First-principles data

cubic NbRhCo4 [F-43m] / r²SCAN / mass density 9.646 g/cm^3 / average nearest-neighbor distance 2.493 Å / cell parameter a 6.673 Å / average distance between Co and its 6 nearest neighbours 2.359 Å
rhombohedral Cu2Ga2S3Se [R3m] / r²SCAN+D3(BJ) / mass density 4.672 g/cm^3 / average nearest-neighbor distance 2.296 Å / cell parameter a 3.636 Å / c lattice constant 41.13 Å / mean distance d_avg of the 4 nearest atoms from the Cu site 2.323 Å
rhombohedral bismuth(III) selenide (Bi2Se3) [R-3c] / HSE / mass density 6.943 g/cm^3 / average nearest-neighbor distance 2.890 Å / cell parameter a 7.445 Å / c lattice constant 19.57 Å / mean distance d_avg of the 8 nearest atoms from the Se site 3.403 Å; vs observed: Bi2Se3 (R-3m): density 7.51 g/cm³ (298 K)
hexagonal Zr2Au2GaAl [P-6m2] / r²SCAN / mass density 10.17 g/cm^3 / average nearest-neighbor distance 2.717 Å / cell parameter a 4.440 Å / c lattice constant 6.437 Å / mean distance d_avg of the 11 nearest atoms from the Au site 2.935 Å